Simulation summary

* H-terminated InN(0001), reaction GaCl(g) + H* → GaHCl* (insertion in a surface bond) at a surface In atom, H on three top atoms in four, 1.30 nm² cell: r2SCAN+rVV10 R(Ga-In) in the transition-state geometry, new bond 3.12 angstrom, R(Ga-H) in the transition-state geometry, new bond 1.56 angstrom, d(In–H) at the TS (bond cleaved) 3.37 angstrom, lower bound on ν‡ (imaginary mode, absolute value) 110 1/cm